First-principles data

Formula & System & Theory & Remark & Result \\
\hline
the gas-phase reaction Al(CH3CH(CH2)CH3)2(iPr-amd) → Al(CH3CH(CH3)NC(CH3)NCHCH3)(CH3CH(CH2)CH3)2 + CH3 & iPr-amd: N,N'-diisopropylacetamidinate & optB88-vdW//PBE0-D3(BJ) & not checked against measurements & enthalpy change for the reaction at 298 K 295.9 kJ/mol \\
metathesis reaction TiBr$_{4}$ + Al(CH$_{3}$)$_{3}$ → Ti(CH$_{3}$)Br$_{3}$ + Al(CH$_{3}$)$_{2}$Br in the gas phase & - & CCSD(T)//ωB97X-D3(BJ) & not checked against measurements & molar reaction enthalpy Δ$_{r}$H at T = 298 K -10.6 kJ/mol \\
gas-phase reaction SbH2(tBu) → SbH + isobutane & - & ωB97M(2)//PBE0-D3(BJ) & not checked against measurements & ΔH(298 K) of reaction 68.1 kJ/mol \\
gas-phase reaction SeEt2 + NH3 → SeEt(NH2) + C2H6 & - & ωB97M(2)//PBE0-D3(BJ) & not checked against measurements & ΔH(298 K) of reaction 39.0 kJ/mol \\
gas-phase reaction CoCp(CO)2 + Si(OH)(NH2)3 → Co(OSi(NH2)3)(CO)2 + CpH & second reactant: a molecular model of a silanol on nitride; surface modeled: silicon nitride & r2SCAN-D4//ωB97X-D3(BJ) & not checked against measurements; the new group bends back onto the metal, which a surface may not allow; a ground state's spin is unsure & molar reaction enthalpy Δ$_{r}$H at T = 298 K 109.6 kJ/mol \\
gas-phase reaction of Mo(CO)5 with HCl giving the oxidative-addition product MoHCl(CO)5 & - & PBE0-D3(BJ)//ωB97X-D3(BJ) & the same calculation in ωB97M-V missed its lab check on transition metals' reaction enthalpies & molar reaction enthalpy Δ$_{r}$H at T = 298 K -61.2 kJ/mol \\
metathesis reaction TaI$_{5}$ + AlH(CH$_{3}$)$_{2}$ → TaHI$_{4}$ + Al(CH$_{3}$)$_{2}$I in the gas phase & - & PW6B95-D3(BJ)//ωB97X-D3(BJ) & not checked against measurements & molar reaction enthalpy Δ$_{r}$H at T = 298 K -54.5 kJ/mol \\
the gas-phase reaction AlH2(CH3O) → AlH3 + HCHO & - & rev-vdW-DF2//PBE0-D3(BJ) & the same calculation in ωB97M-V missed its lab check & enthalpy change for the reaction at 298 K 215.9 kJ/mol \\
the gas-phase reaction Co(EtCp)2 → Co + [CH3][CH2][C]1[CH][CH][CH]([CH]2[CH][CH][CH][C]2[CH2][CH3])[CH]1 & - & r2SCAN+rVV10//PBE0-D3(BJ) & not checked against measurements; a ground state's spin is unsure & enthalpy change for the reaction at 298 K 492.1 kJ/mol \\
gas-phase reaction AlEt2Cl + HF → AlEt2F + HCl & - & CCSD(T)//PBE0-D3(BJ) & - & ΔH(298 K) of reaction -21.5 kJ/mol \\
gas-phase reaction Si(NHEt)(OMe)3 → SiH(OMe)3 + HN=CHMe & - & r2SCAN-D4//PBE0-D3(BJ) & not checked against measurements & ΔH(298 K) of reaction 165.4 kJ/mol \\
metathesis reaction CrO$_{2}$Cl$_{2}$ + AlH$_{3}$ → CrH(O)$_{2}$Cl + AlH$_{2}$Cl in the gas phase & - & CCSD(T)//ωB97X-D3(BJ) & not checked against measurements; a species has a lower, rearranged form & molar reaction enthalpy Δ$_{r}$H at T = 298 K -81.2 kJ/mol \\
gas-phase reaction Ni(MeCp)2 + H2 → Ni(MeCp)H + MeCpH & - & r2SCAN-D4//PBE0-D3(BJ) & not checked against measurements & ΔH(298 K) of reaction 162.6 kJ/mol \\
metathesis reaction SiF$_{4}$ + Si$_{2}$H$_{6}$ → SiHF$_{3}$ + SiH$_{3}$SiH$_{2}$F in the gas phase & - & r2SCAN-D4//ωB97X-D3(BJ) & not checked against measurements & molar reaction enthalpy Δ$_{r}$H at T = 298 K 31.0 kJ/mol \\
gas-phase reaction AlH2(NEtMe) → AlH3 + MeN=CHMe & - & ωB97M(2)//PBE0-D3(BJ) & not checked against measurements & ΔH(298 K) of reaction 170.5 kJ/mol \\
homogeneous gas reaction in which Pt(CH$_{3}$)$_{2}$ oxidatively adds HI to afford PtH(CH$_{3}$)$_{2}$I & - & PBE0-D3(BJ)//ωB97X-D3(BJ) & the same calculation in ωB97M-V missed its lab check on transition metals' reaction enthalpies & molar reaction enthalpy Δ$_{r}$H at T = 298 K -130.1 kJ/mol \\
the gas-phase abstraction Ir(MeCp)(cod) + OH → Ir(cyclo[CH2CH2CHCHCH2CHCHCH])(MeCp) + H2O & cod: 1,5-cyclooctadiene & ωB97M-V//ωB97X-D3(BJ) & this method missed its lab check on transition metals' reaction enthalpies & molar reaction enthalpy Δ$_{r}$H at T = 298 K -105.3 kJ/mol; ΔG of reaction at 100 °C and 1 bar -111.6 kJ/mol; ΔG of reaction at 200 °C and 1 bar -113.4 kJ/mol; ΔG of reaction at 300 °C and 1 bar -115.3 kJ/mol; ΔG of reaction at 400 °C and 1 bar -117.3 kJ/mol \\
gas-phase abstraction reaction of Cl atoms with SiH$_{2}$I$_{2}$ to give SiHI$_{2}$ and HCl & - & PBE0-D3(BJ)//ωB97X-D3(BJ) & - & molar reaction enthalpy Δ$_{r}$H at T = 298 K -78.6 kJ/mol \\
gas-phase reaction Lu(NEt2)3 → Lu(NHEt)(NEt2)2 + C2H4 & - & ωB97M(2)//PBE0-D3(BJ) & not checked against measurements & ΔH(298 K) of reaction 86.3 kJ/mol \\
gas-phase reaction Hf(N(CH3)2)3Cp + cyclo[OSiH2OSiH2] → Hf(OSiH2OSiH2N(CH3)2)(N(CH3)2)2Cp & second reactant: a molecular model of a siloxane ring of two Si; surface modeled: silica & ωB97M-V//ωB97X-D3(BJ) & not checked against measurements & molar reaction enthalpy Δ$_{r}$H at T = 298 K -198.5 kJ/mol; ΔG of reaction at 100 °C and 1 bar -135.2 kJ/mol; ΔG of reaction at 200 °C and 1 bar -116.7 kJ/mol; ΔG of reaction at 300 °C and 1 bar -98.1 kJ/mol; ΔG of reaction at 400 °C and 1 bar -79.4 kJ/mol \\
gas-phase reaction B(NHMe)3 → BH(NHMe)2 + HN=CH2 & - & r2SCAN-D4//PBE0-D3(BJ) & not checked against measurements & ΔH(298 K) of reaction 181.5 kJ/mol \\
gas-phase reaction HfCp2Cl2 → HfCpCl2 + Cp & - & rev-vdW-DF2//PBE0-D3(BJ) & not checked against measurements & enthalpy change for the reaction at 298 K 365.0 kJ/mol \\
the gas-phase reaction SiH3(NiPr2) + H2O → SiH3(OH) + HNiPr2 & - & CCSD(T)//PBE0-D3(BJ) & not checked against measurements & ΔH(298 K) of reaction -45.0 kJ/mol \\
gas-phase reaction GaMe2(OiPr) → GaMe2(OH) + propene & - & ωB97M(2)//PBE0-D3(BJ) & not checked against measurements & ΔH(298 K) of reaction 61.0 kJ/mol \\
gas-phase reaction WOCl2 → WCl2 + O & - & RPBE//PBE0-D3(BJ) & not checked against measurements; a ground state's spin is unsure & enthalpy change for the reaction at 298 K 747.7 kJ/mol \\
the gas-phase reaction GaH2(CF3) → GaH + CHF3 & - & CCSD(T)//PBE0-D3(BJ) & not checked against measurements & ΔH(298 K) of reaction 23.5 kJ/mol \\
the gas-phase reaction PH3 → PH2 + H & - & PBE0-D3(BJ) & - & enthalpy change for the reaction at 298 K 332.5 kJ/mol; reaction entropy ΔS at T = 298 K and p = 1 bar 117 J/(mol K) \\
the gas-phase reaction Al(CH3O)I2 → AlI2 + CH3O & - & r2SCAN-D4//PBE0-D3(BJ) & not checked against measurements & enthalpy change for the reaction at 298 K 423.1 kJ/mol \\
gas-phase reaction CH3C(CH2)NC(CH3)NC(CH3)CH3 → CH3C(CH3)NC(CH3)NH + CH2CCH2 & - & ωB97M(2)//PBE0-D3(BJ) & not checked against measurements & enthalpy change for the reaction at 298 K 145.8 kJ/mol \\
gas-phase oxidative addition Ir(EtCp) + CH3OH → IrH(CH3O)(EtCp) & - & PBE0-D3(BJ)//ωB97X-D3(BJ) & the same calculation in ωB97M-V missed its lab check on transition metals' reaction enthalpies; strong spin-orbit coupling is left out & molar reaction enthalpy Δ$_{r}$H at T = 298 K -271.7 kJ/mol \\
gas-phase reaction Zn(tBu)2 → ZnH(tBu) + Me2C=CH2 & - & CCSD(T)//PBE0-D3(BJ) & not checked against measurements & ΔH(298 K) of reaction 81.5 kJ/mol \\
gas-phase reaction Nb(CH3)3Cl2 → Nb(CH3)3Cl + Cl & - & rev-vdW-DF2//PBE0-D3(BJ) & not checked against measurements & enthalpy change for the reaction at 298 K 395.8 kJ/mol \\